Computed values

At the r2SCAN level, rhombohedral Pb3CdSnTe5 [R3m] shows a formation energy from the elements of -0.44 eV/atom.
According to r2SCAN, orthorhombic Nb2TiVO8 [Cmmm] has a formation energy from the elements of -2.93 eV/atom.